Calculations on tetragonal Tl5HgNb2S8 (I-4m2) (well-separated dopants) with GGA-PBEsol yield an energy change ΔE on forming the pair from isolated defects of -0.741 eV.
Calculations on monoclinic Ti8Nb2C7N (Cc) (well-separated dopants) with GFN1-xTB (tight binding) yield an energy change ΔE on forming the pair from isolated defects of 0.024 eV.
Calculations on CdIn5Ga2As6Sb2 (Cm) (middle pair) with r2SCAN-L (remark: doubtful: it includes the strain energy of another functional's geometry) yield an energy change ΔE on forming the pair from isolated defects of -0.021 eV.
With MACE-MPA-0 (machine-learned potential), we obtain for orthorhombic Hf3Nb6Al5Hg (Amm2) (dopant pair: middle) an energy change ΔE on forming the pair from isolated defects of -0.286 eV.
With r2SCAN+SOC, we obtain for monoclinic Sc2PdPt8Bi (Cm) (two solute atoms near each other) (remark: doubtful: it includes the strain energy of another functional's geometry) an energy change ΔE on forming the pair from isolated defects of -0.305 eV.
Calculations on triclinic K4Sc2In2PO7 (P1) (dopant pair: middle) with HSE12s (remark: doubtful: it includes the strain energy of another functional's geometry) yield an energy change ΔE on forming the pair from isolated defects of -2.729 eV.
With CHGNet 0.3.0 (machine-learned potential), we obtain for rhombohedral ZnW8N9 (R3m) (well-separated dopants) (remark: doubtful: the cell, or its vacuum, may be too small for this result) an energy change ΔE on forming the pair from isolated defects of 0.190 eV.
With GGA-PBEsol, we obtain for triclinic ReSi5N8 (P1) (well-separated dopants) (remark: doubtful: the reference from which the result counts may be unsound) an energy change ΔE on forming the pair from isolated defects of 0.341 eV.
With r²SCAN, we obtain for triclinic Rh6Sn6SbS5 (P-1) (dopant pair: middle) (remark: doubtful) an energy change ΔE on forming the pair from isolated defects of 0.183 eV.
With MS-PBEl, we obtain for Hg3Zn5FeSe9 (P31m) (middle pair) (remark: doubtful: it includes the strain energy of another functional's geometry) an energy change ΔE on forming the pair from isolated defects of 0.065 eV.
With GGA-PBEsol, we obtain for monoclinic GaPb7S4Te4 (Cm) (two solute atoms near each other) (remark: doubtful: the reference from which the result counts may be unsound) an energy change ΔE on forming the pair from isolated defects of -0.159 eV.
With r²SCAN, we obtain for triclinic W9Mo2Si16 (P1) (well-separated dopants) (remark: doubtful) an energy change ΔE on forming the pair from isolated defects of -0.875 eV.
With MACE-MPA-0 (machine-learned potential), we obtain for orthorhombic W4NiIr5Co6 (Cmc21) (well-separated dopants) an energy change ΔE on forming the pair from isolated defects of -0.065 eV.
Calculations on Zr2Ta2Se7S (Pm) (close pair) with HSE06+D3(BJ) (remark: doubtful: it includes the strain energy of another functional's geometry) yield an energy change ΔE on forming the pair from isolated defects of -0.001 eV.
Calculations on triclinic YSc6InSiN7 (P1) (well-separated dopants) with GGA-PBEsol (remark: doubtful: the reference from which the result counts may be unsound) yield an energy change ΔE on forming the pair from isolated defects of -1.975 eV.
With r2SCAN+rVV10, we obtain for triclinic Ga3Al10Zn2P6As9 (P1) (two solute atoms near each other) (remark: doubtful) an energy change ΔE on forming the pair from isolated defects of -0.002 eV.
With HSE12, we obtain for ZrW6B7 (P-1) (close pair) (remark: doubtful: it includes the strain energy of another functional's geometry) an energy change ΔE on forming the pair from isolated defects of 0.129 eV.
Calculations on Ta4Nb2Si2C7P (Cm) (middle pair) with PET-MAD-S 1.6 (machine-learned potential) (remark: doubtful: the cells may differ in a second way, such as a distortion that only some of them made, so their differences needn't come from the stated change) yield an energy change ΔE on forming the pair from isolated defects of -1.195 eV.
With LDA, we obtain for trigonal Si6Ge5S (P3m1) (well-separated dopants) (remark: doubtful: it includes the strain energy of another functional's geometry) an energy change ΔE on forming the pair from isolated defects of 0.122 eV.
With r²SCAN, we obtain for triclinic BaAl4SeS6 (P1) (well-separated dopants) (remark: doubtful: the reference from which the result counts may be unsound) an energy change ΔE on forming the pair from isolated defects of -0.031 eV.
With GGA-PBEsol, we obtain for monoclinic Mg3Pb12Te2S10Se3 (Cm) (two solute atoms near each other) an energy change ΔE on forming the pair from isolated defects of -0.098 eV.
With vdW-DF3-opt1, we obtain for Ag4Cu4Ti2SeS7 (Cm) (middle pair) (remark: doubtful: it includes the strain energy of another functional's geometry) an energy change ΔE on forming the pair from isolated defects of -0.026 eV.
Calculations on monoclinic Ti3Sn6S6P2Se10 (Cm) (dopant pair: middle) with MS0 (remark: doubtful: it includes the strain energy of another functional's geometry) yield an energy change ΔE on forming the pair from isolated defects of -0.126 eV.
With MACE-MPA-0 (machine-learned potential), we obtain for monoclinic Ga5SnP2As2Sb2 (Cm) (dopant pair: middle) an energy change ΔE on forming the pair from isolated defects of -0.051 eV.